Computed values

A Se-on-Te substitution (site 1 of 3) in a sheet of Ta$_2$Te$_3$ (1 in 18) was studied in TM, where its density of states within about 0.4 eV of the Fermi energy equals 0.361 states/eV per atom.
Within PBEsol, Ti6VRh5 in Cmmm is found to have a density of states within about 0.4 eV of the Fermi energy of 0.904 states/eV per atom, a Hill-averaged shear modulus G$_H$ of 62.00 GPa, an E$_{Hill}$ of 168.8 GPa, a Hill-averaged Poisson ratio of 0.361, a longitudinal wave velocity of the polycrystalline aggregate of 5.880 km s⁻¹ and a polycrystalline shear wave velocity of 2.744 km s⁻¹.
A neutral Au interstitial in Sn$_{12}$AuPd$_6$ in R$\bar{3}$ (38-atom cell) was studied in r2SCAN (remark: doubtful), where its density of states within about 0.4 eV of the Fermi energy equals 0.422 states/eV per atom.
NbSe$_2$ in Cm was studied in LDA, where its density of states within about 0.4 eV of the Fermi energy equals 0.725 states/eV per atom.